According to r2SCAN, a random substitutional alloy of ZnO0.071Se0.929 (P63mc) has a ⟨dNN(Zn–Se)⟩ of 2.45 angstrom and a ⟨dNN(Zn–O)⟩ of 2.07 angstrom.